r²SCAN+rVV10 run on Zn-alloyed rock-salt CaO containing 4 Zn in place of Ca per 16 formula units, SQS, no configurational averaging, zero stress, space group: P1 (remark: not checked against measurements; functionals give different space groups) finished: mean bond distance around Ca = 2.348 angstrom, shortest nearest-neighbour bond length at Ca sites = 2.292 angstrom, effective coordination number of Ca = 6, maximum deviation of calcium from its ideal crystallographic position = 0.10 angstrom, mean bond distance around Zn = 2.222 angstrom, shortest nearest-neighbour bond length at Zn sites = 2.075 angstrom